Q: What does DFT (PBE) give for YLuO₃ (P3m1, #156) (-3% biaxial strain parallel to (0001))?
A: The directional harmonic mean hole mass ⟨1/m_h*⟩⁻¹ is 0.901 m_e, the energy difference ΔE with respect to the unstrained lattice is 23.22 meV per atom and the avg. in-plane stress (+ = tension) is -9.285 GPa.